{"compound": "LuPd2Si2", "space_group": "I4/mmm", "system": "(100) top surface, current along [010], single crystal with fully diffuse surfaces", "method": "r2SCAN + a Boltzmann size-effect model", "remark": "not checked against measurements; its bulk resistivity comes from a calculation that missed its lab check", "ρ_film (5 nm, 295 K) [uOhm cm]": 36.6, "ρ_film (10 nm, 295 K) [uOhm cm]": 29.2, "ρ_film (20 nm, 295 K) [uOhm cm]": 25.5}
{"compound": "MnP-type rhodium silicide", "system": "(001) single crystal, transport along [010], fully diffuse surface scattering (p = 0)", "method": "r2SCAN + a Boltzmann size-effect model", "remark": "not checked against measurements; its bulk resistivity comes from a calculation that missed its lab check", "ρ_film (5 nm, 295 K) [uOhm cm]": 33.3, "ρ_film (10 nm, 295 K) [uOhm cm]": 28.2, "ρ_film (20 nm, 295 K) [uOhm cm]": 25.8}
{"compound": "ε1-copper germanide", "system": "(101)-oriented top face, current lying in the (101) plane and normal to [010], single-crystalline, specularity p = 0, a axis shorter than b", "method": "r2SCAN + a Boltzmann size-effect model", "remark": "not checked against measurements; its bulk resistivity comes from a calculation that missed its lab check", "ρ_film (5 nm, 295 K) [uOhm cm]": 18.9, "ρ_film (10 nm, 295 K) [uOhm cm]": 13.4, "ρ_film (20 nm, 295 K) [uOhm cm]": 10.5}
{"compound": "L10 ZnPt", "space_group": "#123", "system": "(111) single crystal, transport along [11̄0], fully diffuse surface scattering (p = 0)", "method": "r2SCAN + a Boltzmann size-effect model", "remark": "not checked against measurements; its bulk resistivity comes from a calculation that missed its lab check", "ρ_film (5 nm, 295 K) [uOhm cm]": 12.5, "ρ_film (10 nm, 295 K) [uOhm cm]": 8.56, "ρ_film (20 nm, 295 K) [uOhm cm]": 6.27}
{"compound": "Mg-Rh compound Mg₂Rh", "space_group": "#139", "system": "(110) single crystal, in-plane transport perpendicular to [11̄0], fully diffuse surface scattering (p = 0)", "method": "r2SCAN + a Boltzmann size-effect model", "remark": "not checked against measurements; its bulk resistivity comes from a calculation that missed its lab check", "ρ_film (5 nm, 295 K) [uOhm cm]": 10.7, "ρ_film (10 nm, 295 K) [uOhm cm]": 8.16, "ρ_film (20 nm, 295 K) [uOhm cm]": 6.58}
{"compound": "Nb-Be compound Nb₃Be₂", "space_group": "#127", "system": "(001) single crystal, transport along [100], fully diffuse surface scattering (p = 0)", "method": "r2SCAN + a Boltzmann size-effect model", "remark": "not checked against measurements; its bulk resistivity comes from a calculation that missed its lab check", "ρ_film (5 nm, 295 K) [uOhm cm]": 58.9, "ρ_film (10 nm, 295 K) [uOhm cm]": 53.2, "ρ_film (20 nm, 295 K) [uOhm cm]": 50.5}
{"compound": "ZrSi2", "space_group": "Cmcm", "system": "(001) top surface, current along [100], single crystal with fully diffuse surfaces", "method": "r2SCAN + a Boltzmann size-effect model", "remark": "not checked against measurements; its bulk resistivity comes from a calculation that missed its lab check", "ρ_film (5 nm, 295 K) [uOhm cm]": 42.4, "ρ_film (10 nm, 295 K) [uOhm cm]": 29.5, "ρ_film (20 nm, 295 K) [uOhm cm]": 22.0}
{"compound": "Cu-Al compound Cu₃Al", "space_group": "#59", "system": "(101) top surface, current along [010], single crystal, fully diffuse surfaces, setting with a < b", "method": "r2SCAN + a Boltzmann size-effect model", "remark": "not checked against measurements; its bulk resistivity comes from a calculation that missed its lab check", "ρ_film (5 nm, 295 K) [uOhm cm]": 13.7, "ρ_film (10 nm, 295 K) [uOhm cm]": 9.71, "ρ_film (20 nm, 295 K) [uOhm cm]": 7.47}
{"compound": "CaCu2Si2", "space_group": "I4/mmm", "system": "averaged over orientations, single crystal with fully diffuse surfaces", "method": "RPBE + a Boltzmann size-effect model", "remark": "not checked against measurements; its bulk resistivity comes from a calculation that missed its lab check", "ρ_film (5 nm, 295 K) [uOhm cm]": 21.3, "ρ_film (10 nm, 295 K) [uOhm cm]": 15.5, "ρ_film (20 nm, 295 K) [uOhm cm]": 12.4, "ρ_film (50 nm, 295 K) [uOhm cm]": 10.5}
{"compound": "Heusler AlHfCu₂", "space_group": "#225", "system": "monocrystalline, zero surface specularity, mean over crystallographic orientations", "method": "RPBE + a Boltzmann size-effect model", "remark": "not checked against measurements; its bulk resistivity comes from a calculation that missed its lab check", "ρ_film (5 nm, 295 K) [uOhm cm]": 25.3, "ρ_film (10 nm, 295 K) [uOhm cm]": 19.4, "ρ_film (20 nm, 295 K) [uOhm cm]": 16.3, "ρ_film (50 nm, 295 K) [uOhm cm]": 14.5}
{"compound": "LuOs2Si2", "space_group": "I4/mmm", "system": "(101) top surface, current in that plane and perpendicular to [010], single crystal with fully diffuse surfaces", "method": "r2SCAN + a Boltzmann size-effect model", "remark": "not checked against measurements; its bulk resistivity comes from a calculation that missed its lab check", "ρ_film (5 nm, 295 K) [uOhm cm]": 27.6, "ρ_film (10 nm, 295 K) [uOhm cm]": 22.8, "ρ_film (20 nm, 295 K) [uOhm cm]": 20.3}
{"compound": "C14 Laves phase Os₂Lu", "system": "monocrystalline, zero surface specularity, mean over crystallographic orientations", "method": "PBEsol + a Boltzmann size-effect model", "remark": "not checked against measurements; its bulk resistivity comes from a calculation that missed its lab check; the mean free path is too short for Boltzmann transport to be reliable", "ρ_film (5 nm, 295 K) [uOhm cm]": 86.6, "ρ_film (10 nm, 295 K) [uOhm cm]": 79.9, "ρ_film (20 nm, 295 K) [uOhm cm]": 76.7, "ρ_film (50 nm, 295 K) [uOhm cm]": 75.0}
{"compound": "CaNi2P2", "space_group": "I4/mmm", "system": "(001) top surface, current along [100], single crystal with fully diffuse surfaces", "method": "r2SCAN + a Boltzmann size-effect model", "remark": "not checked against measurements; its bulk resistivity comes from a calculation that missed its lab check", "ρ_film (5 nm, 295 K) [uOhm cm]": 33.1, "ρ_film (10 nm, 295 K) [uOhm cm]": 26.5, "ρ_film (20 nm, 295 K) [uOhm cm]": 22.4}
{"compound": "Pt-Pb compound PtPb", "space_group": "#194", "system": "(112̄0) single crystal, transport along [0001], fully diffuse surface scattering (p = 0)", "method": "r2SCAN + a Boltzmann size-effect model", "remark": "not checked against measurements; its bulk resistivity comes from a calculation that missed its lab check", "ρ_film (5 nm, 295 K) [uOhm cm]": 51.1, "ρ_film (10 nm, 295 K) [uOhm cm]": 39.1, "ρ_film (20 nm, 295 K) [uOhm cm]": 32.8}
{"compound": "Li-Pt compound LiPt₇", "space_group": "#225", "system": "monocrystalline, zero surface specularity, mean over crystallographic orientations", "method": "r2SCAN+SOC + a Boltzmann size-effect model", "remark": "not checked against measurements; its bulk resistivity comes from a calculation that missed its lab check", "ρ_film (5 nm, 295 K) [uOhm cm]": 21.5, "ρ_film (10 nm, 295 K) [uOhm cm]": 18.1, "ρ_film (20 nm, 295 K) [uOhm cm]": 16.4, "ρ_film (50 nm, 295 K) [uOhm cm]": 15.5}
{"compound": "face-centered cubic rhodium", "system": "monocrystalline, zero surface specularity, mean over crystallographic orientations", "method": "r2SCAN + a Boltzmann size-effect model", "ρ_film (5 nm, 295 K) [uOhm cm]": 7.61, "ρ_film (10 nm, 295 K) [uOhm cm]": 6.05, "ρ_film (20 nm, 295 K) [uOhm cm]": 5.24, "ρ_film (50 nm, 295 K) [uOhm cm]": 4.77}